Simulation summary

* near-interface N vacancy complexed with 2 H atoms at Si3N4/Si(001), 0.3 angstroms inside the Si3N4 (amorphous) from interface 1: TASK (remark: one site in one model; the same calculation in HSE06 missed its lab check) transition level above valence band of Si (+1/-1) 0.65 eV
* α-cristobalite SiO2(101) with 4.9 single silanols per nm², band of the bend of OH bonded to Hf and Si (mixed with the Si-O stretch of OH bonded to Si; bend of OH bonded to Si; the higher in wavenumber of 2 such; 2 modes per cell) at the reacting site before the step Hf-O-H* + InMe3 → Hf-O-InMe2* + CH4 (earlier: HfCl4 binds at O-H and loses Cl as HCl, then H2O replaces the grafted group's Cl with OH, releasing HCl (three times)), 1.6 nm² cell: DFT (PBEsol) (remark: such values missed their lab check in r2SCAN+rVV10) harmonic wavenumber (intensity-weighted mean) 972 cm-1
* reaction 4 Co(s) + Si2H6(g) → 2 Co2Si(s) + 3 H2(g): r2SCAN+rVV10//rev-vdW-DF2 (remark: not checked against measurements) electronic reaction energy -2.59 eV, reaction free energy with each gas at 1 bar (200 °C) -3.53 eV, reaction free energy with each gas at 1 bar (300 °C) -3.71 eV, reaction free energy with each gas at 1 bar (400 °C) -3.88 eV
* bare (110)-oriented rutile SnO2 surface, etch step *SnF2 + HF(g) → *SnF2-F + H (on 1 O) (HF splitting its H-F bond; once the site has reacted with 2 HF), computational cell spanning 1.29 nm² in the surface plane: r2SCAN+rVV10 (remark: sensitive to the slab's thickness) zero-point correction to the reaction energy (from the separated reactants to the product) 0.13 eV
* gaseous BMe(OH), name: hydroxo(methyl)boron: binary-encounter-Bethe (BEB) theory on G0W0 levels//ωB97X-D3(BJ) (remark: not checked against measurements) electron energy at the peak of the ionization cross section 76 eV
* hexagonal La2O3 (space group P-3m1), F on O's site next to Ge on La's site, charge -1, spin 1/2, on the O site with 4 La at a mean 2.39 Å, about C1 symmetry, nucleus: O with 1 Ge at 1.93 Å and 3 La at 2.37 to 2.56 Å, 1.93 Å from the atom with the most spin: r2SCAN on HSE06 geometries (remark: this charge is never the stable one; in a test radical the isotropic part was over 25% off the all-electron value) isotropic ¹⁷O hyperfine coupling a -14.2 MHz, axial ¹⁷O hyperfine coupling b (A∥ = a + 2b) -10.5 MHz
* a-InGaZnO (In:Ga:Zn = 1:1:4), O atom (neighbours Zn at 1.89 Å (which has 3 O), Zn at 1.95 Å (4 O), Zn at 1.99 Å (4 O), Zn at 2.19 Å (4 O); 2.89 Å from the defect) at an O vacancy with one H 2.2 Å away (charge 0; as H on metal; the missing O was bonded to 4 Zn; the metals nearest to the vacant site are Zn at 1.5 Å, Zn at 2.3 Å, Zn at 2.9 Å, Zn at 3.1 Å and Zn at 3.2 Å): HSE06 on r2SCAN geometries (remark: not checked against measurements; a learned potential made the glass; it may ionize in a larger cell; this form is never the stable one in HSE06) isotropic ¹⁷O hyperfine coupling -49.1 MHz, principal ¹⁷O hyperfine value (smallest in size) -41.0 MHz, principal ¹⁷O hyperfine value (middle in size) -41.7 MHz, principal ¹⁷O hyperfine value (largest in size) -64.6 MHz
* amorphous In-Ga-Zn oxide (In:Ga:Zn = 10:1:1), In atom (neighbours O at 2.10, 2.15, 2.20, 2.25 and 2.63 Å; H at 1.98 Å; nearest metal Zn at 3.07 Å; 1.98 Å from the defect) at an O vacancy holding one H (charge 0; as H on metal; the missing O was bonded to 4 In; nearest metals In at 1.9 Å, In at 2.0 Å, In at 2.5 Å, In at 2.9 Å and In at 4.1 Å): LAK on r2SCAN geometries (remark: a learned potential made the glass; it may ionize in a larger cell; this form is never the stable one in HSE06) net s spin on the atom (in its PAW sphere) 0.020 electrons, net p spin on the atom (in its PAW sphere) 0.019 electrons, net d spin on the atom (in its PAW sphere) 0.009 electrons
* aluminum trifluoride, recoiling F atom, 176-atom α-AlF3 supercell at 0 K, 2-fold Al-coordinated recoil atom, kicked ≈3° from a bond, in towards the neighbour, 3° to the nearest bond, 124° off the c axis, b = 0.1 Å for the Al atom 1.8 Å ahead, one trajectory, T_recoil = 56.3 eV: r2SCAN molecular dynamics number of vacant Al sites left 0.00, number of vacant F sites left 1, number of atoms left out of place (interstitial, shifted or on another element's site) 1, number of atoms that took a like atom's site 1, final distance of the struck atom from its site 0.2 Å
* monoclinic hafnium dioxide (space group P21/c, monoclinic), sulfur–lutetium defect pair (S(O)–Lu(Hf)), charge 0, spin 1/2, on the O site with 3 Hf at a mean 2.08 Å, about C1 symmetry, nucleus: S with 2 O at 2.35 to 2.57 Å, 3 Hf at 2.44 to 2.76 Å and 1 Lu at 2.89 Å, part of the defect and with the most spin: DD-PBE0 on HSE06 geometries (remark: this charge is never the stable one) quadrupole coupling eQVzz/h of ³³S -31.4 MHz, net spin on the atom (in its Voronoi cell) 0.556 electrons
* 2H-molybdenum(IV) sulfide, chlorine substitutional on sulfur, μ_tot(q = +1) = 0 μB, μ_tot(q = 0) = 1 μB: DFT (r2SCAN) (remark: from an extrapolated curve; such values missed their lab check) relaxation energy (charge 0, from the geometry of charge +1) 0.10 eV, Huang Rhys factor (charge 0, from the geometry of charge +1) 5.6
* Mg3CdTe4 (space group P-43m, cubic), gadolinium substitutional on cadmium, chemically ordered alloy: DD-RSH-CAM (remark: a lower state may be missing; a further charge may be stable; this method missed its lab check) highest stable charge 1 e, lowest stable charge -1 e
* gas-phase ion-pair formation e⁻ + YCp2Br → YCp2⁺ + Br⁻ + e⁻: B2GP-PLYP-D3(BJ)//ωB97X-D3(BJ) (remark: not checked against measurements) thermochemical threshold energy at 0 K 6.48 eV
* rhombohedral bismuth(III) telluride (space group R-3m, rhombohedral), cadmium substitutional on bismuth: DD-RSH-CAM (remark: this method missed its lab check) highest stable charge 0.00 e, lowest stable charge -1 e
* adsorbed CuI splitting into Cu* and I* on the Al-terminated θ-CuAl2 (001) facet precovered with 6.8 CH3 per nm², 1.46 nm² of surface per periodic cell: harmonic transition-state theory on r2SCAN+rVV10//rev-vdW-DF2 (remark: the same calculation in rev-vdW-DF2 missed its lab check on clean surfaces' barriers; the surface itself rearranges; the layer rearranges into a higher form than its reference, and a lower one may exist; no saddle, as the path falls straight to the products) log10 of the forward rate constant in s⁻¹ (200 °C) 12.2, log10 of the forward rate constant in s⁻¹ (300 °C) 12.2, log10 of the forward rate constant in s⁻¹ (400 °C) 12.2, log10 of the reaction probability per collision from the gas (300 °C, if the layer doesn't block it) 0.0
* amorphous In-Ga mixed oxide with a molar In-to-Ga ratio of 3:1, In atom (bonded to 6 O; 3.49 Å from the defect) at interstitial H (charge +1; as a hydroxyl; nearest metals In at 2.5 Å, In at 2.7 Å, In at 2.9 Å, In at 3.2 Å and In at 3.3 Å): DFT (r2SCAN) (remark: not checked against measurements; a learned potential made the glass; without the cell's charged background, about 0.2 eV higher per unit of positive charge; with the core hole its sign may differ) initial-state In 1s binding-energy shift (relative to its element's mean in the defect-free film) 0.01 eV, initial-state In 1s binding-energy shift (relative to the same atom without the defect) -0.04 eV